Crystal & Space group & System & Method & Remark & Result \\
\hline
FeB-type TiSi & - & (100) surface plane, 9.8 Å film & DFT (r2SCAN) & doubtful: it includes the strain energy of another functional's geometry & E_surf 2.44 J/m2 \\
ilmenite-type LiNbO3 & R-3 & (10-11) surface plane, 13.0 Å film & vdW-DF2 & doubtful: it includes the strain energy of another functional's geometry & E_surf 0.89 J/m2 \\
ordered LiCl0.5Br0.5 & P3m1 & (11-20) surface plane, 16.0 Å film & hybrid DFT (HSE06) & - & ionization energy 8.06 eV \\
Co2Pt3CuAl6 & Pmm2 & - & DFT (PBEsol) & - & DOS near EF (about ±0.4 eV) 0.362 states/eV per atom \\
ordered In0.6Ga0.4P0.6As0.4 & Imm2 & (010) surface plane, 8.1 Å film & DFT (LDA) & - & ionization energy 5.16 eV \\
Ge2SiC & P3m1 & (11-20) surface, 5.4 Å film & DFT (PBE) & - & work function 4.97 eV \\
ordered ZnS0.5Se0.5 & R3m & neutral V_Zn defect (next to 3 S and 1 Se), 28-atom cell & DFT (PBE) & doubtful & M_tot per cell 0.344 μB; largest local magnetic moment (spin contribution) 0.034 μB \\
TaCo3Al2 & Pmma & - & DFT (PBE) & - & theoretical density 8.906 g/cc; average nearest-neighbor distance ⟨dNN⟩ 2.544 Å; cell parameter a 5.861 Å; length of lattice vector b 2.982 Å; unit-cell parameter c 8.785 Å; mean Ta–neighbor distance (8 nearest neighbors) 2.559 Å \\
rock-salt CsCl & - & Te_Cl defect, 1 in 16 & revPBE+D3(BJ) & doubtful: it includes the strain energy of another functional's geometry & energy of substitution 4.02 eV \\
WPI & P63mc & - & DFT (LDA) & - & DOS near EF (about ±0.2 eV) 0.226 states/eV per atom \\
TiSn2Se6 & C2/m & 2D sheet, 2 layers & DFT (r2SCAN) & - & work function 5.82 eV \\
ordered Hg0.5Zn0.5S0.5Se0.5 & P3m1 & (11-20) surface plane, 6.1 Å film & optB88-vdW & doubtful: it includes the strain energy of another functional's geometry & E_surf 0.38 J/m2 \\
ordered Sc0.5In0.5N & R-3m & - & PET-OMat-S (machine-learned potential) & - & compression modulus 176 GPa \\
antifluorite Mg2Ge & - & Zn_Mg defect, 1 in 16 & PBE+D3(BJ) & doubtful & energy of substitution 0.68 eV \\
BaCd2Sb2 & P-3m1 & neutral Sb vacancy, 30-atom cell, from the pure elements & DFT (PBEsol) & doubtful: it includes the strain energy of another functional's geometry & energy of formation 2.82 eV \\
TaMoS4 & P-6m2 & neutral Mo vacancy, 24-atom cell, from the pure elements & optB88-vdW & doubtful: it includes the strain energy of another functional's geometry & energy of formation 6.36 eV \\